Calculated properties

Calculations on the (111) surface of body-centered cubic wolfram (4.6 Å slab) with revPBE (remark: doubtful) yield a vacuum work function of 3.9 eV. As measured, it has a work function of 4.6 eV ((111) face, clean substrate before CO adsorption).

With DFT (r2SCAN), we obtain for an O_{N} center (next to 6 Sc) in InSc3N4 [P4/mmm] (1 of 16 replaced) (remark: doubtful) a computed largest spacing between adjacent energy levels near the Fermi level of 0.732 eV.

Calculations on Ba4Zr2SnPbO12 [I4/mmm] with DFT-PBE (remark: doubtful) yield a hole effective mass (harmonic mean over directions) of 1.335 m_0.

Calculations on the (110) surface of α-copper indium selenide (4.1 Å slab) with DFT (r2SCAN) (remark: doubtful: it includes the strain energy of another functional's geometry) yield a surface energy γ of 0.4 J/m2.

With DFT (LDA), we obtain for a neutral Hf vacancy (14-fold site) in Hf2Mn [Fd-3m] (24-atom cell) a density of states within about 0.4 eV of the Fermi energy of 1.076 states/eV per atom, a spin polarisation of the electronic states near the Fermi level of -6.19 %, a cell spin magnetic moment of 2.764 μ_B and a highest spin magnetic moment among all atomic sites of 1.011 μ_B.

Calculations on the (11-20) surface of TaNbN2 [P-6m2] (7.3 Å film) with DFT-PBE (remark: doubtful: it includes the strain energy of another functional's geometry) yield a surface energy γ of 3.0 J/m2.

With DFT-PBEsol, we obtain for the (110) surface of Fe2CoNiB2 [Fmm2] (5.3 Å film) a surface energy γ of 2.9 J/m2.

With PET-OMAD-S (machine-learned potential), we obtain for Sn3SiC4 [P-43m] a volume of 14 Å³ per atom.

Calculations on a 2D form of SnZr3Ba4P4Cl4 with DFT-PBEsol (remark: doubtful) yield a vacuum work function of 3.5 eV.

With DFT-PBEsol, we obtain for the (110) surface of zinc-blende cuprous chloride (5.6 Å slab) a conduction band minimum below the vacuum level of 3.9 eV.

Calculations on I substituting for Se in PdTeSe [P3m1] (1 in 9) with DFT (r2SCAN) yield a substitutional energy of 0.4 eV.

Calculations on SnGeSe2 [Pmc2_1] with rev-vdW-DF2 yield an electron effective mass m* of 0.25 m_0.

Calculations on ZrGe2Si3N8 [R-3m] with PET-OMat-S (machine-learned potential) yield a G_Hill of 161.6 GPa, a Young's modulus E in the Hill approximation of 386.6 GPa, a C11 of 477.0 GPa, a C12 of 97.81 GPa, a C13 of 89.53 GPa and a C33 of 406.5 GPa.

Calculations on a B_{C} center (next to 2 C and 2 Si) in carborundum (SiC) [Cm] (1 of 15 replaced) with DFT (LDA) yield a density of states within about 0.4 eV of the Fermi energy of 0.076 states/eV per atom.

Calculations on a neutral Ga interstitial in zinc-blende GaSb [F-43m] (32-atom cell, Sb-rich) with PW91 (remark: doubtful: it includes the strain energy of another functional's geometry) yield a formation energy of 1.5 eV.

Calculations on the (110) surface of L10 CuNi (7.0 Å slab) with DFT-PBEsol yield a surface energy γ of 2.2 J/m2.

Calculations on the (001) surface of GeSi2N4 [P21/m] (13.6 Å film) with DFT-PBE yield a surface energy γ of 2.1 J/m2.

With DFT-PBEsol, we obtain for the (11-20) surface of Sn2GeSi [P3m1] (H-terminated 4.3 Å slab) a conduction band minimum below the vacuum level of 3.2 eV.

Calculations on the (010) surface of TiHfS4 [Pc] (6.2 Å slab) with DFT-PBE yield an E_vac − E_VBM of 6.6 eV.

Calculations on a Cu_{Pt} center in NiPtSi [F-43m] (1 of 8 replaced) with DFT-PBEsol yield a cell parameter a of 5.465 angstrom, an average distance from the dopant site to its 4 nearest neighbors of 2.347 angstrom and a change in average atomic volume of -0.747 %.

Calculations on a (110)-oriented slab of indium(III) antimonide (InSb) (roughly 9 Å in thickness, outermost Sb sites occupied by As) with PBE0@PBE yield a computed minimum direct band gap of 1.790 eV.

With PBE+D3, we obtain for the (11-20) surface of Al3GaN4 [P3m1] (4.7 Å slab) an E_vac − E_VBM of 5.5 eV.

Calculations on Zn2CdSeTe2 [P3m1] with DFT-PBEsol (remark: without LO-TO splitting) yield a highest Γ-point phonon frequency of 216 cm-1.

Calculations on the (11-20) surface of 2H-SiGe (H-terminated 7.8 Å slab) with DFT-PBEsol yield a conduction band minimum below the vacuum level of 3.1 eV.